Calculated properties

A defect pair of Ca at the Al position and Ge at the Al position (Ca_{Al}–Ge_{Al}) in wurtzite AlN (charge +1, spin 1/2, about C1 symmetry, nucleus: Al with 4 N at 1.86 to 1.90 Å, 1.9 Å from the atom with the most spin, the lower in isotropic coupling's size of 2 such) was studied in HSE, where its ²⁷Al quadrupolar coupling constant equals 6.43 MHz, its η_EFG equals 0.72, its Voronoi atomic spin population ρ equals -0.005 electrons, its s contribution to the site's PAW-sphere spin magnetisation equals -0.003 electrons, its p-orbital spin population in the atom's PAW sphere equals -0.006 electrons and its atomic d spin population ρ_d (PAW sphere) equals 0.003 electrons.
Within HSE, a defect pair of Cl at the O position and Zr at the Al position (Cl_{O}–Zr_{Al}) in alpha-Al₂O₃ (charge +1, spin 1/2, about C1 symmetry, nucleus: Al with 6 O at 1.80 to 1.99 Å, 3.18 Å from the atom with the most spin) is found to have a ²⁷Al quadrupolar coupling constant of -4.23 MHz, a η_EFG of 0.67, a Voronoi atomic spin population ρ of 0.006 electrons, a s contribution to the site's PAW-sphere spin magnetisation of 0.002 electrons, a p-orbital spin population in the atom's PAW sphere of 0.001 electrons and an atomic d spin population ρ_d (PAW sphere) of 0.002 electrons.